formula	space group	system	theory	result
Ba₂TlSbO₆	I4/m	at a pressure of 4 GPa	HSE06	volume strain ε_V -2.725 %
PdBaAs	P-6m2	-	LDA	elastic tensor component C13 41.84 GPa; elastic tensor component C33 97.01 GPa; elastic tensor component C44 27.54 GPa; ν_H 0.330; polycrystalline longitudinal sound velocity 3.955 km/s; shear sound speed (polycrystalline) 1.994 km/s